Within DFT-LDA, Ag4Hg2Si2Te5Se3 (space group P1) (remark: doubtful: it includes the strain energy of another functional's geometry) is found to have an E_mix (ref. Ag2HgSiTe4 and Ag2HgSiSe4, both Pmn21) of 9.141 meV/atom.